First-principles data

compound; space group; method; result
intermetallic Ti2Rh3Zn; P-3m1, trigonal; r2SCAN; "CIELAB lightness L* 75; color coordinate a* 0.00; b* coordinate in CIELAB colour space -3; C* value in CIELAB color space 3"
ScPd2Si3 (scandium palladium silicide); C2/m, monoclinic; r2SCAN; "CIELAB lightness L* 75; color coordinate a* 1; b* coordinate in CIELAB colour space 3; C* value in CIELAB color space 3"
LiZnRhF6 (lithium zinc rhodium fluoride); P42nm, tetragonal; r2SCAN; formation energy -2.40 eV per atom
KPdF4 (potassium palladium fluoride); Cmcm, orthorhombic; r2SCAN; "mean Bader charge on potassium atoms 0.92 e; mean Bader charge on palladium atoms 1.62 e; mean Bader charge on fluorine atoms -0.63 e"